DFT results

1. HfNBr (Pmmn): HSEsol magnetic moment 0.00 μB/atom
2. Cd1 Cs1 Ga1 S3 (P222_1): r²SCAN magnetic moment 0.00 μB/atom
3. GdCo2NiB2 (Cmmm): r²SCAN magnetic moment 1.18 μB/atom
4. F12 Lu3 Mn1 Na1 (P3): r²SCAN (remark: the magnetic order is undecided) magnetic moment 0.29 μB/atom
5. Nb3Ni5Sb5 (I-4m2): GGA-PBE magnetic moment 0.00 μB/atom
6. Pb1 S1 (I4_1/a): GGA-PBE magnetic moment 0.00 μB/atom
7. Hf2Pd2In (P4/mbm): GGA-PBE magnetic moment 0.00 μB/atom
8. Al2 O4 Ra1 (I-4): r²SCAN magnetic moment 0.00 μB/atom
9. perovskite KVF3: r²SCAN+U magnetic moment 0.00 μB/atom
10. Ga4 Sc3 V2 (P6_3/mcm): GGA-PBE magnetic moment 0.00 μB/atom
11. Fe1 O6 Sr2 Ti1 (C2/m): r²SCAN magnetic moment 0.00 μB/atom
12. Li3Sc3Nb2C4 (R-3m): r²SCAN magnetic moment 0.06 μB/atom